compound & space group & method & direct-transition absorption onset at α = 1 × 10⁴ cm⁻¹ [eV] & computed excess of the optical onset over the energy gap [eV] & direct-transition absorption onset at α = 10 × 10⁴ cm⁻¹ [eV] & direct absorption coefficient at 589 nm [per μm] & photovoltaic efficiency limit of a 0.5 μm film from direct optical transitions [%] \\
\hline
ZnMg3O4 & P4/mmm, No. 123 & r²SCAN shifted to the HSE06 gap & 5.40 & 0.87 & 5.95 & 0.00 & 0.0 \\